Task: estimate the r2SCAN+rVV10 result for Cs2IF (#129).
Answer: me* 0.41 m_e

Q: What does r2SCAN give for Ca2Li2Si5O13 (#2)?
A: The me* is 0.54 m_e.

Q: What does r2SCAN+U give for CrW3P6O24 (#1)?
A: The me* is 4.50 m_e.

Task: estimate the r2SCAN result for Sn4OF6 (#19).
Answer: me* 2.00 m_e

Q: What does r2SCAN+rVV10 give for YHAt2 (#194)?
A: The me* is 0.70 m_e.

Task: estimate the r2SCAN result for ZnAlPSe (R3m).
Answer: me* 0.38 m_e

Task: estimate the r2SCAN+rVV10 result for ZnGeF4 (#2).
Answer: me* 0.74 m_e

Q: What does r2SCAN give for NpLaN3 (#62)?
A: The me* is 1.20 m_e.

Q: What does r2SCAN give for SnScCuS3 (#11)?
A: The me* is 1.10 m_e.

Q: What does r2SCAN+U give for Li4V(BO3)2 (Pnnm)?
A: The me* is 0.63 m_e.

Task: estimate the r2SCAN+rVV10 result for InCuBr4 (#112).
Answer: me* 0.39 m_e

Q: What does r2SCAN+rVV10 give for platinum(II) sulfate (#23)?
A: The me* is 1.60 m_e.

Task: estimate the r2SCAN+rVV10 result for KSrCuBr4 (P21/m).
Answer: me* 0.35 m_e

Q: What does r2SCAN give for Rh3PbK3O8 (#166)?
A: The me* is 1.50 m_e.

Q: What does r2SCAN give for Np2O5 (C2/c)?
A: The me* is 4.80 m_e.

Q: What does r2SCAN+rVV10 give for ordered Ba0.5Sr0.5PbBr4 (#47)?
A: The me* is 0.39 m_e.

Q: What does r2SCAN+rVV10 give for GdCsSe4 (#125)?
A: The me* is 0.54 m_e.

Task: estimate the r2SCAN+U result for Fe4Mn5O12 (#2).
Answer: me* 6.00 m_e

Q: What does r2SCAN+rVV10 give for VPbO3Cl (#62)?
A: The me* is 3.90 m_e.

Q: What does r2SCAN+rVV10 give for TaK3Te2S2 (#42)?
A: The me* is 1.10 m_e.

Task: estimate the r2SCAN result for CsAcSe2O8 (#147).
Answer: me* 0.60 m_e

Task: estimate the r2SCAN+rVV10 result for PbLiKS2 (#12).
Answer: me* 0.36 m_e

Task: estimate the r2SCAN+rVV10 result for TlSbP2S6 (#4).
Answer: me* 1.30 m_e

Q: What does r2SCAN+U give for RuCoSr4O8 (#65)?
A: The me* is 9.40 m_e.